Within PET-OMat-S (machine-learned potential), RhLiS2 (P-3m1) (remark: without LO-TO splitting) is found to have a highest zone-center phonon frequency of 320 cm-1. Within r²SCAN, Sr3SSe2 (Immm) (remark: without LO-TO splitting) is found to have a highest zone-center phonon frequency of 204 cm-1.